Simulation summary

Q: What does transition-state theory on r2SCAN+rVV10 (no better than guessing on published processes) give for the initial uptake of (2,4-dimethylpentadienyl)(ethylcyclopentadienyl)ruthenium after the inhibitor acetic acid (100 Pa; a full layer wherever it stays) on clean TiN(100) vs. a-SiO2 with 4.1 OH/nm² (precursor pressure at the surface 10 Pa) (remark: this method missed its lab check on sticking probabilities; first steps on ideal surfaces, not a film's selectivity; one patch of a glass that a learned potential made; the slab has a lower form; this approach missed its lab check on selectivity; uptake on SiO2 is rough; uptake on TiN(100) may be too low)?
A: The log10 of the uptake rate on TiN(100) over that on SiO2 (150 °C) is -48.1 and the log10 of the uptake rate on TiN(100) over that on SiO2 (250 °C) is -38.9.